Computed values

rev-vdW-DF2 on r²SCAN+rVV10 geometries predicts that one Ar atom in GeSe with an amorphous structure (at one cell's bottleneck, in a ring of 8 Ge and 5 Se atoms, centred 1.97 Å from the nearest atom of the undisturbed glass, closest contact Ar to Se 2.93 Å) (remark: not checked against measurements; a learned potential made the glass; the top is approximate, as no saddle converged) has a permeation activation energy EP (maximum along the most favorable pathway through the glass, measured from the free gas) of 1.42 eV and a percolation barrier for diffusion through the glass, measured from the deepest site of 1.59 eV.
rev-vdW-DF2 on r²SCAN+rVV10 geometries gives one CO2 molecule in GeS2 with an amorphous structure (at one cell's bottleneck, centred 2.53 Å from the nearest atom of the undisturbed glass, closest contact O to S 2.82 Å) (remark: not checked against measurements; a learned potential made the glass) a permeation activation energy EP (maximum along the most favorable pathway through the glass, measured from the free gas) of 0.35 eV and a percolation barrier for diffusion through the glass, measured from the deepest site of 0.74 eV.
PBE0-D3(BJ) on r²SCAN+rVV10 geometries predicts that one NH3 molecule in x = 1.5 composition of a-SiOₓ modeled by Si44O66 (remark: not checked against measurements; the glass is a bond-switching model; for the intact gas, which may also react with the glass; in some cells a lower path may be missing, or the gas only turns or shifts at the saddle, or one of the path's saddles is unconfirmed, so the barrier may be too low) has an energy barrier for permeation from the gas phase to the highest saddle point on the most favourable path through the glass, median across 5 simulation cells of 0.72 eV and an overall diffusion barrier along the optimal minimum-energy path (MEP) through the glass, referenced to the lowest-energy site (5-cell median) of 1.40 eV.
r²SCAN+rVV10 gives one HCl molecule in SiO2 (amorphous, ordinary density, from bond switching) (at one cell's bottleneck, in a ring of 7 Si and 7 O atoms, centred 2.36 Å from the nearest atom of the undisturbed glass, closest contact H to O 1.47 Å) (remark: not checked against measurements; the glass is a bond-switching model) a permeation activation energy EP (maximum along the most favorable pathway through the glass, measured from the free gas) of 0.97 eV, a percolation barrier for diffusion through the glass, measured from the deepest site of 1.40 eV and a zero-point contribution to the permeation barrier of 0.07 eV.
PBE0-D3(BJ) on r²SCAN+rVV10 geometries gives one N2 molecule in amorphous Hf2Si2O5N2 (remark: not checked against measurements; a learned potential made the glass; for the intact gas, which may also react with the glass; in some cells the barrier is only a lower bound for its path, or the gas is partly an ion, which semilocal DFT favours) an energy barrier for permeation from the gas phase to the highest saddle point on the most favourable path through the glass, median across 5 simulation cells of 2.99 eV and an overall diffusion barrier along the optimal minimum-energy path (MEP) through the glass, referenced to the lowest-energy site (5-cell median) of 2.85 eV.
PBE0-D3(BJ) on r²SCAN+rVV10 geometries predicts that one Xe atom in TiSi2O6 with an amorphous structure (at one cell's bottleneck, in a ring of 3 Ti, 6 Si and 9 O atoms, centred 1.66 Å from the nearest atom of the undisturbed glass, closest contact Xe to Ti 2.81 Å) (remark: not checked against measurements; a learned potential made the glass) has a permeation activation energy EP (maximum along the most favorable pathway through the glass, measured from the free gas) of 2.27 eV and a percolation barrier for diffusion through the glass, measured from the deepest site of 2.56 eV.
PBE0-D3(BJ) on r²SCAN+rVV10 geometries gives one triplet O2 molecule in amorphous ZrSiO4 (at one cell's bottleneck, in a ring of 2 Zr, 3 Si and 5 O atoms, centred 1.89 Å from the nearest atom of the undisturbed glass, closest contact O to O 2.21 Å) (remark: not checked against measurements; a learned potential made the glass; the search can miss sites where the gas takes an electron or reacts) a permeation activation energy EP (maximum along the most favorable pathway through the glass, measured from the free gas) of 2.51 eV and a percolation barrier for diffusion through the glass, measured from the deepest site of 2.17 eV.
PBE0-D3(BJ) on r²SCAN+rVV10 geometries predicts that one Kr atom in Sc2O3 with an amorphous structure (at one cell's bottleneck, in a ring of 4 Sc and 4 O atoms, centred 1.62 Å from the nearest atom of the undisturbed glass, closest contact Kr to O 2.41 Å) (remark: not checked against measurements; a learned potential made the glass; bonds of the glass change; a lower path may be missing) has a permeation activation energy EP (maximum along the most favorable pathway through the glass, measured from the free gas) of 5.93 eV and a percolation barrier for diffusion through the glass, measured from the deepest site of 2.97 eV.
PBE0-D3(BJ) on r²SCAN+rVV10 geometries gives one H2 molecule in amorphous Y2Si2O7 (at one cell's bottleneck, in a ring of 2 Y, 3 Si and 5 O atoms, centred 1.72 Å from the nearest atom of the undisturbed glass, closest contact H to O 2.18 Å) (remark: not checked against measurements; a learned potential made the glass) a permeation activation energy EP (maximum along the most favorable pathway through the glass, measured from the free gas) of 1.05 eV and a percolation barrier for diffusion through the glass, measured from the deepest site of 1.18 eV.
rev-vdW-DF2 on r²SCAN+rVV10 geometries predicts that one Ne atom in Al2SiO5 with an amorphous structure (at one cell's bottleneck, in a ring of 3 Al, 3 Si and 6 O atoms, centred 1.69 Å from the nearest atom of the undisturbed glass, closest contact Ne to O 2.36 Å) (remark: not checked against measurements; a learned potential made the glass) has a permeation activation energy EP (maximum along the most favorable pathway through the glass, measured from the free gas) of 1.28 eV and a percolation barrier for diffusion through the glass, measured from the deepest site of 1.21 eV.
r²SCAN+rVV10 gives one H2 molecule in LaAlO3 with an amorphous structure (remark: not checked against measurements; a learned potential made the glass; for the intact gas, which may also react with the glass; in some cells the gas reacts beyond the saddle, or a lower path may be missing) an energy barrier for permeation from the gas phase to the highest saddle point on the most favourable path through the glass, median across 5 simulation cells of 1.32 eV and a gas permeation activation barrier with zero-point vibrational energy (free gas to the highest point on the easiest path through the amorphous matrix, median for 5 cells) of 1.50 eV.
rev-vdW-DF2 on r²SCAN+rVV10 geometries predicts that one He atom in In2O3 with an amorphous structure (at one cell's bottleneck, in a ring of 5 In and 5 O atoms, centred 1.41 Å from the nearest atom of the undisturbed glass, closest contact He to O 2.04 Å) (remark: not checked against measurements; a learned potential made the glass; bonds of the glass change) has a permeation activation energy EP (maximum along the most favorable pathway through the glass, measured from the free gas) of 1.92 eV and a percolation barrier for diffusion through the glass, measured from the deepest site of 1.40 eV.